Calculated properties

Formula  Symmetry  System  Functional  Modulus of rigidity [GPa]  Elastic modulus [GPa]
antiperovskite La3AlN  Pm-3m  -  DFT-r2SCAN  45  112
trigonal YScSeS  P3m1  -  DFT-PBE  50  125
monoclinic CaAlSiN3  P21  -  DFT-r2SCAN  101  256
orthorhombic scandium chromium boride (ScCrB3)  Cmcm  -  DFT-r2SCAN  194  429
hexagonal cesium nickel chloride (CsNiCl3)  P63/mmc  -  r²SCAN+rVV10  12.6  31.9
LuScBe2Ga2  P-6m2  -  DFT-r2SCAN  82  190
hexagonal intermetallic LiIr  P-6m2  -  DFT-PBE  63  165
monoclinic sodium silver copper oxide (NaAgCu2O4)  C2/m  -  r²SCAN+rVV10  28  74
hexagonal sodium niobium nitride (NaNbN2)  P63/mmc  -  r²SCAN+rVV10  97.9  240
orthorhombic praseodymium aluminum silicide (Pr4Al3Si5)  Pmm2  -  DFT-r2SCAN  55  137
orthorhombic vanadium iridium platinum boride (V4IrPtB4)  Pmmm  non-spin-polarized  DFT-r2SCAN  108  286
rhombohedral vanadium molybdenum carbide (VMo2C2)  R-3m  -  DFT-r2SCAN  128  334
monoclinic titanium vanadium oxide (TiV2O7)  P21/m  -  r²SCAN+rVV10  24  60
ZrAuAl  P63/mmc  -  DFT-r2SCAN  67.1  173
trigonal sodium lithium fluoride (NaLi2F3)  P-3m1  -  DFT-r2SCAN  42.3  105
cubic sodium telluride (Na2Te)  Fm-3m  -  DFT-PBE  11  28